Simulation summary

harmonic transition-state theory on optB88-vdW//rev-vdW-DF2 gives the dissociation of adsorbed MoF$_6$ into adsorbed MoF$_5$ and F on Mo(111) (remark: the same calculation in rev-vdW-DF2 missed its lab check on barriers; the saddle is mainly another motion than the bond's breaking) a log10 k$_{fwd}$ (s⁻¹) at 200 °C of 10.6, a log10 k$_{fwd}$ (s⁻¹) at 300 °C of 10.7, a log10 k$_{fwd}$ (s⁻¹) at 400 °C of 10.8, a log10 k$_b$ (s⁻¹ per site, unit coverages) at 300 °C of -6.5 and a log10 of the reactive sticking probability at 300 °C of 0.0.
harmonic transition-state theory on optB88-vdW//rev-vdW-DF2 gives *Ru(CH$_2$CHCHCH) → *Ru + *CH$_2$CHCHCH on Ru(0001) (remark: the same calculation in rev-vdW-DF2 missed its lab check on barriers) a log10 k$_{fwd}$ (s⁻¹) at 200 °C of 7.5, a log10 k$_{fwd}$ (s⁻¹) at 300 °C of 8.4, a log10 k$_{fwd}$ (s⁻¹) at 400 °C of 9.1 and a log10 k$_b$ (s⁻¹ per site, unit coverages) at 300 °C of 6.7.